DFT results

Within HSE12s, the (010) facet of Ag2GeSTe2 (Cmc2_1) (10.9 Å thick film) is found to have an ionization energy of 5.6 eV. The (100) facet of stannite-type Cu2HgGeTe4 (12.3 Å thick film) was studied in PBEsol, where its ionization energy equals 4.7 eV. Within PBEsol, the (010) facet of CaH2PbO2Br2 (Cm) (7.8 Å thick film) is found to have an ionization energy of 5.8 eV. The (010) facet of ordered Cd0.8Hg0.2S (Imm2) (10.3 Å thick film) was studied in r2SCAN, where its ionization energy equals 6.1 eV. The (010) facet of ordered Cd0.25Zn0.75Te (Cm) (4.4 Å thick film) was studied in HSE06, where its ionization energy equals 5.9 eV. Within LDA, the (010) facet of CdGe2O5 (P-1) (9.9 Å thick film) is found to have an ionization energy of 7.0 eV. The (110) facet of Rb4HfTe4 (I-42m) (20.9 Å thick film) was studied in N12, where its ionization energy equals 3.8 eV. The (11-20) facet of AlGeO3 (P-31m) (9.7 Å thick film) was studied in mTASK, where its ionization energy equals 7.6 eV. Within r2SCAN, the (100) facet of Ga4AlN3P2 (C2) (3.8 Å thick film) is found to have an ionization energy of 4.9 eV. Within LAK, the (100) facet of K2HgSnSe4 (I-42m) (12.0 Å thick film) is found to have an ionization energy of 5.9 eV. Within r²SCAN+SOC, the (010) surface of ZnWO4 (P21/c) (7.0 Å film) is found to have an ionization energy of 7.6 eV. Within PBEsol, the (100) facet of SrLa2S2F4 (I4/mmm) (8.0 Å thick film) is found to have an ionization energy of 4.9 eV.